With DFT-PBEsol, we obtain for a neutral iridium self-interstitial (Ir_i) in cubic IrIn2 (Fm-3m, #225) (supercell of 24 atoms, under iridium-rich conditions) a formation energy E_f of -0.13 eV.

Calculations on MnNiSe2 (P-3m1) with PBEsol+DMFT yield a largest local d moment surviving at long times in the paramagnet of 4.124 Bohr magnetons and a largest instantaneous d-electron local moment of 4.212 Bohr magnetons.

With PET-OMat-S (machine-learned potential), we obtain for orthorhombic Pd10Sn2Te3Se (Amm2, #38) (remark: doubtful: it includes the strain energy of another functional's geometry) an enthalpy of formation of -0.43 eV/atom.

Calculations on the orthorhombic Nb3Pd (0 1 0) surface (Cmmm, #65) (8.7 Å thin film) with DFT-r2SCAN yield a work function of 4.33 eV.

With DFT-HSE06, we obtain for a neutral Mg-on-As antisite in Mg4Rh7As6 (Im-3m) (34-atom cell, from the pure elements) (remark: doubtful: it includes the strain energy of another functional's geometry) a formation energy E_f of 0.50 eV.

Calculations on the (110) surface of Y2NiZn (P4/mmm) (7.2 Å film) with HISS yield a computed energy gap of 0.00 eV.

Calculations on nitrogen-site phosphorus (P_N) (next to 5 Al and 1 Ga) in tetragonal GaAl2N3 (P4/nmm, #129) (1 in every 24 substituted) with r2SCAN+D3(BJ) yield an energy of substitution of 5.86 eV.

With MACE-MPA-0 (machine-learned potential), we obtain for indium-site tin (Sn_In) (site 1 of 4) in orthorhombic In8P7As (Pmmm, #47) (1 in every 16 substituted) an energy of substitution of -0.12 eV.